Calculations on the reaction SiH4(g) → SiH3* + H* (dissociative adsorption) at the two atoms of one dimer (bare Si and bare Si) on Br-terminated Si(001)-(2×1) except at the reaction site (2.36 nm² surface cell) with HSE06-D3(BJ)//r2SCAN+rVV10 with a CCSD(T) cluster correction (remark: r2SCAN+rVV10 missed its lab check on barriers) yield a forward reaction barrier from the adsorbed state of 0.34 eV, an energy of the transition state above the separated reactants of -0.19 eV, a barrier for the reverse reaction of 2.19 eV and an overall energy barrier (largest rise from any state to a later one) of 0.34 eV.

Calculations on the reaction O-SiH(NMe2)2* + O3 → O-SiH(NMe2)(NMeCH2-OOOH)* (oxidant's insertion; following O-H* + SiH(NMe2)3 → O-SiH(NMe2)2* + HNMe2; the grafted Si is bonded to one O of the surface) on α-cristobalite SiO2(101) with 4.9 single silanols per nm² (1.63 nm² cell) with r2SCAN+rVV10 (remark: not checked against measurements; a higher saddle may lie on the way; one determinant describes ozone poorly; the saddle covers only a later part of the step; the saddle may be that of another motion) yield an energy barrier measured from the start of the path of 0.03 eV, an energy of the transition state above the separated reactants of -1.46 eV, a barrier for the reverse reaction of 0.86 eV and an overall energy barrier (largest rise from any state to a later one) of 0.03 eV.